Computed values

With CCSD(T)//ωB97X-D3(BJ), we obtain for the gas-phase ion-pair formation e⁻ + TeMe(SMe) → TeMe⁺ + SMe⁻ + e⁻ (remark: not checked against measurements) a thermochemical threshold Eth(0 K) of 8.65 eV.
With r²SCAN-D4//ωB97X-D3(BJ), we obtain for the gas-phase dissociative ionization e⁻ + HfCl3(acac) → HfCl2(acac) + Cl⁺ + 2 e⁻ (acac: acetylacetonato) (remark: not checked against measurements) a thermochemical threshold Eth(0 K) of 17.24 eV.
Calculations on the gas-phase dissociative ionization e⁻ + ZnMe(nPr) → ZnMe + nPr⁺ (rearranged) + 2 e⁻ with CCSD(T)//ωB97X-D3(BJ) (remark: not checked against measurements) yield a thermochemical threshold Eth(0 K) of 10.34 eV.
With CCSD(T)//ωB97X-D3(BJ), we obtain for the gas-phase ion-pair formation e⁻ + SnH2I → SnH2⁺ (as loosely held pieces) + I⁻ + e⁻ (remark: not checked against measurements) a thermochemical threshold Eth(0 K) of 6.44 eV.
Calculations on the gas-phase dissociative electron attachment e⁻ + MoCpMe(CO) → MoMe(CO) + Cp⁻ with ωB97M-V//ωB97X-D3(BJ) (remark: not checked against measurements; a ground state's spin is unsure) yield a thermochemical threshold Eth(0 K) of 2.11 eV.
Calculations on the gas-phase ion-pair formation e⁻ + OiPr → MeCHO⁺ + CH3⁻ + e⁻ (parent molecule: isopropoxyl radical) with CCSD(T)//ωB97X-D3(BJ) (remark: not checked against measurements) yield a thermochemical threshold Eth(0 K) of 10.35 eV.
Calculations on the gas-phase ion-pair formation e⁻ + AlH(NMe2) → Al(NMe2)⁺ + H⁻ + e⁻ with B2GP-PLYP-D3(BJ)//ωB97X-D3(BJ) (remark: not checked against measurements) yield a thermochemical threshold Eth(0 K) of 9.02 eV.
With CCSD(T)//ωB97X-D3(BJ), we obtain for dissociative electron attachment to gas-phase CHFClBr yielding CFClBr⁻ + H (remark: not checked against measurements) a thermochemical threshold Eth(0 K) of 1.89 eV.